Computed values

Crystal & Symmetry & Case & Method & Remark & Result \\
\hline
L12 Pd3Pt & Pm-3m & - & rSCAN & doubtful: the average over energy may be far from the value at the Fermi level itself, and can even change the other way & electronic DOS in a window of about ±0.4 eV centered on the Fermi energy 1.536 states/eV per atom \\
cubic rhodium & Fm-3m & - & PBE & - & electronic DOS in a window of about ±0.4 eV centered on the Fermi energy 1.480 states/eV per atom \\
cubic TiIn3N4 & Pm-3m & - & PBEsol & - & electronic DOS in a window of about ±0.4 eV centered on the Fermi energy 0.313 states/eV per atom; spin polarisation near the Fermi level 69.87 %; shear modulus (VRH average) 92.05 GPa; Young's modulus (Voigt–Reuss–Hill average) 238.0 GPa; maximum phonon frequency at Γ (simulation cell) 513.6 cm^-1; largest single-site spin moment (m_max) 0.771 μB \\
tetragonal TiRu2 & I4/mcm & - & PBE & - & electronic DOS in a window of about ±0.4 eV centered on the Fermi energy 1.053 states/eV per atom \\
tetragonal TaMo & P4/mmm & 3/3 superlattice & PBE & - & electronic DOS in a window of about ±0.4 eV centered on the Fermi energy 0.689 states/eV per atom \\
tetragonal CuPt & P4/mmm & - & PBEsol & doubtful & electronic DOS in a window of about ±0.4 eV centered on the Fermi energy 0.843 states/eV per atom \\
tetragonal AlIn & P4/mmm & - & r2SCAN & - & electronic DOS in a window of about ±0.4 eV centered on the Fermi energy 0.413 states/eV per atom \\
BH3 & Pm-3m & - & LDA & - & electronic DOS in a window of about ±0.4 eV centered on the Fermi energy 0.087 states/eV per atom \\